Simulation summary

Task: estimate the B2GP-PLYP-D3(BJ)//ωB97X-D3(BJ) result for the gas-phase ion-pair dissociation e⁻ + SiF2ClI → SiFClI⁺ + F⁻ + e⁻ (remark: not checked against measurements).
Answer: 0 K thermochemical threshold energy 10.95 eV

Q: What does r2SCAN-D4//ωB97X-D3(BJ) give for the gas-phase dissociative ionization e⁻ + InO(OH) → In(OH) + O⁺ + 2 e⁻ (remark: not checked against measurements)?
A: The 0 K thermochemical threshold energy is 16.23 eV.

Task: estimate the ωB97M-V//ωB97X-D3(BJ) result for the gas-phase DI channel e⁻ + SiCl2I2 → 2e⁻ + SiCl2I⁺ + I (remark: not checked against measurements).
Answer: 0 K thermochemical threshold energy 10.50 eV

Q: What does r2SCAN-D4//ωB97X-D3(BJ) give for the gas-phase dissociative electron attachment e⁻ + SiHEt → SiH + C2H5⁻ (remark: not checked against measurements)?
A: The 0 K thermochemical threshold energy is 3.17 eV.

Task: estimate the PBE0-D3(BJ)//ωB97X-D3(BJ) result for the gas-phase dissociative electron attachment e⁻ + MgCl(OiPr) → MgCl + OiPr⁻ (remark: not checked against measurements).
Answer: 0 K thermochemical threshold energy 2.19 eV

Task: estimate the B2GP-PLYP-D3(BJ)//ωB97X-D3(BJ) result for the gas-phase dissociative electron attachment e⁻ + ScCl2(OMe) → ScCl(OMe) + Cl⁻ (remark: not checked against measurements).
Answer: 0 K thermochemical threshold energy 1.75 eV

Q: What does ωB97M-V//ωB97X-D3(BJ) give for the gas-phase ion-pair dissociation e⁻ + CH2FCHF2 → CHF2CHF⁺ + H⁻ + e⁻ (parent molecule: 1,1,2-trifluoroethane) (remark: not checked against measurements)?
A: The 0 K thermochemical threshold energy is 12.68 eV.

Q: What does r2SCAN-D4//ωB97X-D3(BJ) give for dissociative electron capture by gaseous SO(OH)2 to give S(OH)2⁻ and atomic oxygen (parent molecule: sulfurous acid) (remark: not checked against measurements)?
A: The 0 K thermochemical threshold energy is 4.82 eV.

Task: estimate the PBE0-D3(BJ)//ωB97X-D3(BJ) result for electron-attachment-induced dissociation of gaseous SeO into Se⁻ and a neutral oxygen atom (remark: not checked against measurements).
Answer: 0 K thermochemical threshold energy 2.39 eV

Task: estimate the PBE0-D3(BJ)//ωB97X-D3(BJ) result for the gas-phase dissociative electron attachment e⁻ + IrCp(NMe3) → Ir(NMe3)⁻ (as loosely held pieces) + Cp (remark: not checked against measurements).
Answer: 0 K thermochemical threshold energy 2.96 eV

Task: estimate the ωB97M-V//ωB97X-D3(BJ) result for the gas-phase dissociative ionization e⁻ + ZnMe2(OMe2) → ZnMe(OMe2)⁺ + CH3 + 2 e⁻ (remark: not checked against measurements).
Answer: 0 K thermochemical threshold energy 8.40 eV

Task: estimate the ωB97M-V//ωB97X-D3(BJ) result for dissociative ionization of gaseous SiH2F2 into SiHF2 + H⁺ + 2 e⁻ by electron impact (remark: not checked against measurements).
Answer: 0 K thermochemical threshold energy 17.55 eV

Q: What does ωB97M-V//ωB97X-D3(BJ) give for the gas-phase dissociative electron attachment e⁻ + Nb(NtBu)F2 → NbF2⁻ + NtBu (remark: not checked against measurements)?
A: The 0 K thermochemical threshold energy is 3.97 eV.

Q: What does r2SCAN-D4//ωB97X-D3(BJ) give for the gas-phase dissociative electron attachment e⁻ + Ge(OH)(dmap) → Ge(dmap)⁻ (rearranged) + OH (dmap: 1-dimethylamino-2-propoxo) (remark: not checked against measurements)?
A: The 0 K thermochemical threshold energy is 4.12 eV.

Task: estimate the CCSD(T)//ωB97X-D3(BJ) result for the gas-phase ion-pair dissociation e⁻ + CFClBr → CFBr⁺ + Cl⁻ + e⁻ (remark: not checked against measurements).
Answer: 0 K thermochemical threshold energy 8.83 eV

Task: estimate the PBE0-D3(BJ)//ωB97X-D3(BJ) result for the gas-phase dissociative ionization e⁻ + SnHEt3 → SnHEt2 + C2H5⁺ + 2 e⁻ (remark: not checked against measurements).
Answer: 0 K thermochemical threshold energy 10.79 eV

Task: estimate the ωB97M-V//ωB97X-D3(BJ) result for the gas-phase DI channel e⁻ + SiClBr → 2e⁻ + SiCl⁺ + Br (remark: not checked against measurements).
Answer: 0 K thermochemical threshold energy 10.87 eV

Q: What does B2GP-PLYP-D3(BJ)//ωB97X-D3(BJ) give for dissociative electron capture by gaseous Mo(CF3)F5 to give Mo(CF3)F4 + F⁻ (remark: not checked against measurements)?
A: The 0 K thermochemical threshold energy is 0.13 eV.

Q: What does B2GP-PLYP-D3(BJ)//ωB97X-D3(BJ) give for the gas-phase dissociative ionization e⁻ + FeCpH(CO) → FeCpH⁺ (rearranged) + CO + 2 e⁻ (remark: not checked against measurements)?
A: The 0 K thermochemical threshold energy is 8.62 eV.

Task: estimate the ωB97M-V//ωB97X-D3(BJ) result for the gas-phase ion-pair formation e⁻ + Cu(nacnac)(PH3) → Cu(PH3)⁻ (as loosely held pieces) + nacnac⁺ (rearranged) + e⁻ (nacnac: N,N'-dimethyl-2,4-pentanediiminato) (remark: not checked against measurements).
Answer: 0 K thermochemical threshold energy 7.70 eV

Q: What does r2SCAN-D4//ωB97X-D3(BJ) give for the gas-phase ion-pair formation e⁻ + RhOI → RhI⁺ + O⁻ + e⁻ (remark: not checked against measurements; includes a large, rough spin-orbit shift; a ground state's spin is unsure)?
A: The 0 K thermochemical threshold energy is 10.88 eV.

Task: estimate the ωB97M-V//ωB97X-D3(BJ) result for the capture of a free electron by vapor-phase GeF(OH) with dissociation to GeF⁻ + OH (remark: not checked against measurements).
Answer: 0 K thermochemical threshold energy 3.70 eV

Q: What does B2GP-PLYP-D3(BJ)//ωB97X-D3(BJ) give for dissociative electron capture by gaseous CHBr2 to give CBr2⁻ and atomic hydrogen (remark: not checked against measurements)?
A: The 0 K thermochemical threshold energy is 1.79 eV.

Q: What does B2GP-PLYP-D3(BJ)//ωB97X-D3(BJ) give for dissociative electron capture by gaseous TiCl2Br2 to give TiClBr2 + Cl⁻ (remark: not checked against measurements)?
A: The 0 K thermochemical threshold energy is 0.58 eV.

Q: What does CCSD(T)//ωB97X-D3(BJ) give for the reaction AgI(g) + e⁻ → Ag⁺(g) + I⁻(g) + e⁻ (remark: not checked against measurements)?
A: The 0 K thermochemical threshold energy is 6.97 eV.

Task: estimate the CCSD(T)//ωB97X-D3(BJ) result for the gas-phase dissociative electron attachment e⁻ + MoO2(OMe)2 → MoO(OMe)2⁻ + O (remark: not checked against measurements; a large triples correction).
Answer: 0 K thermochemical threshold energy 5.59 eV

Task: estimate the PBE0-D3(BJ)//ωB97X-D3(BJ) result for the gas-phase dissociative electron attachment e⁻ + BOF2 → BOF + F⁻ (remark: not checked against measurements).
Answer: 0 K thermochemical threshold energy 0.00 eV

Q: What does r2SCAN-D4//ωB97X-D3(BJ) give for the dissociative (e,2e) ionization of gas-phase La(SiH3)Cl2 to SiH3⁺ and neutral LaCl2 (remark: not checked against measurements)?
A: The 0 K thermochemical threshold energy is 10.53 eV.

Q: What does ωB97M-V//ωB97X-D3(BJ) give for the gas-phase dissociative electron attachment e⁻ + Ni(iPr-amd) → Ni + iPr-amd⁻ (iPr-amd: N,N'-diisopropylacetamidinato) (remark: not checked against measurements)?
A: The 0 K thermochemical threshold energy is 1.41 eV.

Task: estimate the ωB97M-V//ωB97X-D3(BJ) result for the gas-phase ion-pair dissociation e⁻ + GeCl3I → GeCl2I⁺ + Cl⁻ + e⁻ (remark: not checked against measurements).
Answer: 0 K thermochemical threshold energy 8.23 eV

Task: estimate the r2SCAN-D4//ωB97X-D3(BJ) result for dissociative electron capture by gaseous SiHClI to give SiHCl⁻ and atomic iodine (remark: not checked against measurements).
Answer: 0 K thermochemical threshold energy 0.88 eV

Task: estimate the B2GP-PLYP-D3(BJ)//ωB97X-D3(BJ) result for the gas-phase dissociative electron attachment e⁻ + SnCl3(dmae) → SnCl2(dmae)⁻ + Cl (dmae: 2-dimethylaminoethoxo) (remark: not checked against measurements).
Answer: 0 K thermochemical threshold energy 0.48 eV